Simulation summary

| Formula | Symmetry | Theory | Remark | Formation energy per atom [eV per atom] |
|---|---|---|---|---|
| Sn2GeSi | P-4m2 | LAK | doubtful: it includes the strain energy of another functional's geometry | 0.13 |